Computed values

Ti2GaAl (P4/mmm), under biaxial strain of +0.75% in the (001) plane
functional: DFT-PBEsol
density of states within about 0.2 eV of the Fermi energy: 0.801 states/eV per atom
total energy per atom referenced to zero strain: 1.014 meV/atom
average in-plane stress (tensile positive): 1.400 GPa

AlB2-type TiB2 (P6/mmm), +3.38% shear strain between [0001] and [1-100]
functional: AM05
density of states within about 0.2 eV of the Fermi energy: 0.129 states/eV per atom

AgInBi (Imm2), -2% uniaxial strain along [010]
functional: DFT-r2SCAN
density of states within about 0.2 eV of the Fermi energy: 0.426 states/eV per atom
Fermi velocity averaged over the Fermi surface: 9.622 10⁵ m/s
uniaxial stress (tension positive): -0.585 GPa

SnGe4C (P3m1)
functional: DFT-r2SCAN
density of states within about 0.2 eV of the Fermi energy: 0.131 states/eV per atom